ZrO2 in Pnma, Nb substituting for Zr, 1 in 8; DFT (PBE) (remark: doubtful); maximum site-projected spin moment 0.614 Bohr magnetons